Task: estimate the HSE06@PBE result for YAl$_{3}$O$_{6}$ (C2/m, no. 12) (biaxially strained by -3.6% in the (001) plane, cell otherwise fixed).
Answer: calculated band gap 6.95 eV